Calculated properties

Formula	Space group	System	Theory	Remark	Result	experiment
rhombohedral TiZrCN	R3m	neutral V(C), 28-atom host supercell, chemical potentials taken from the elemental phases	MACE-MPA-0 (machine-learned potential)	-	ΔEf 1.37 eV	-
hexagonal BaNi4Ga6	P-6m2	-	TM	-	density of states N(E) averaged over approximately EF ± 0.4 eV 0.428 states/eV per atom	-
monoclinic Pt2Ni5Ga2(110) slab	C2/m	13.5 Å slab	HSE	-	calculated electronic band gap 0.00 eV	-
rhombohedral Pd(0001) slab	R-3m	20.4 Å slab	HSE	-	E_vac − EF 5.35 eV	Pd (Fm-3m): work function = 5 eV (polycrystal, outgassed and annealed at high temperature in high vacuum)
Sr3Ti2AlO9	P-3m1	neutral O vacancy (next to 2 Ti), 45-atom cell, from the pure elements	HSE	doubtful: it includes the strain energy of another functional's geometry	ΔEf -1.69 eV	-
stannite Cu2CdSnSe4	I-42m	As(Cu), 25% As-doped	HSE	-	calculated largest spacing between adjacent energy levels near the Fermi level 0.649 eV; calculated electronic gap between occupied and empty levels 0.649 eV	undoped Cu2CdSnSe4 (tetragonal, I-42m): band gap = 0.96 eV
cubic LaYAl2	Fm-3m	neutral B(i), 32-atom simulation cell	AM05	-	density of states N(E) averaged over approximately EF ± 0.4 eV 0.539 states/eV per atom	-
monoclinic YScPt2	P21/m	Co(Pt) (10-fold site), 1-in-16 replacement	GGA-PBEsol	-	density of states N(E) averaged over approximately EF ± 0.4 eV 0.551 states/eV per atom	-
hexagonal BaAlBO3F2	P-62c	P(O), 1-in-18 replacement	HSE	-	unit-cell edge length a 4.951 Å; length of lattice vector c 9.746 Å; d_avg (doped site to nearest atom) 1.878 Å; change in cell volume per atom 6.050 %	-
monoclinic Zr2CoS4	Cm	P(S) (site 4 of 4), 5% P-doped	PBEsol+DMFT	-	largest long-lived d-shell local moment in the paramagnetic state 1.280 Bohr magnetons; largest instantaneous d-shell moment m_inst 1.724 Bohr magnetons	-
orthorhombic BaYAgSe3(110) slab	Cmcm	12.1 Å slab	vdW-DF3-opt2	-	ionization potential (IP) 4.98 eV	-
monoclinic Zn3Al2Zr3N8	Cm	neutral Zn(i), 32-atom host supercell, chemical potentials taken from the elemental phases	DFT-LDA	doubtful: it includes the strain energy of another functional's geometry	ΔEf 2.30 eV	-
tetragonal ZrCo2BSi	I4mm	Al(B), 1-in-5 replacement	HSE	-	substitution energy E_sub 1.01 eV	-
orthorhombic Ca2MgPt2(100) slab	Immm	8.6 Å slab	r²SCAN+rVV10+SOC	doubtful	density of states N(E) averaged over approximately EF ± 0.2 eV 0.416 states/eV per atom	-
monoclinic Y6SbTe3S2	C2/m	neutral V(Te) (site 1 of 2), 36-atom host supercell, chemical potentials taken from the elemental phases	GGA-PBEsol	-	ΔEf 3.52 eV	-
tetragonal Ba2TaS2Se2(100) slab	I4/mmm	7.2 Å slab	PET-MAD-S 1.6 (machine-learned potential)	-	surface energy γ 0.64 J/m2	-
Ta5VSn2	P-4m2	Nb substituting for V, 1 in 4	r²SCAN+SOC	-	substitution energy E_sub -0.36 eV	-
monoclinic SrMgHg2Al2	C2/m	-	GGA-PBEsol	-	V/N 22.8 Å^3/atom	-
monoclinic Ta3NbV(100) slab	C2/m	19.8 Å slab	HSE12s	-	E_vac − EF 3.65 eV	-
tetragonal In2Cu2BiSb	P-4m2	-	BEEF-vdW	doubtful	density of states N(E) averaged over approximately EF ± 0.4 eV 0.497 states/eV per atom	-
rhombohedral Ru8PbB9	R3m	near configuration	GGA-PBEsol	doubtful: the cell, or its vacuum, may be too small for this result	pair interaction energy (negative = attractive) -3.538 eV	-
Z-phase NbCrN(110) slab	-	10.6 Å slab	HSE	doubtful: it includes the strain energy of another functional's geometry	surface energy γ 2.28 J/m2	-
monoclinic Cs2SnZn2Te4	C2/m	-	PET-MAD-S 1.6 (machine-learned potential)	-	polycrystalline shear modulus in the Voigt-Reuss-Hill approximation 13.09 GPa; VRH Young's modulus 32.43 GPa; Voigt-Reuss-Hill Poisson ratio ν_VRH 0.239; isotropic aggregate VP 2.701 km/s; transverse acoustic velocity vT in polycrystalline form 1.583 km/s; θD from the mean sound velocity 157.9 K	-
KNaEuNbO5	P4/nmm	(100) surface, 5.6 Å film	GGA-PBEsol	-	surface energy γ 0.74 J/m2	-